Computed values

We ran LAK on r²SCAN geometries on a Ga atom (bonded to 4 O at 1.82 to 1.94 Å) in a-InGaZnO<sub>4</sub> obtained at a quenching rate of 3 K ps⁻¹ (pristine, quenched model 1) (remark: such values missed their lab check; a learned potential made the glass) and found that its ⁷¹Ga quadrupolar coupling constant C_Q is 19.2 MHz.